At the PET-OMat-S (machine-learned potential) level, SnCu2Sb (P-6m2, No. 187) shows a volume of 19.5 Å³/atom.

At the GGA-PBEsol level, TaAg2Al2Ge (I4/mmm) shows a volume of 16.5 Å³/atom.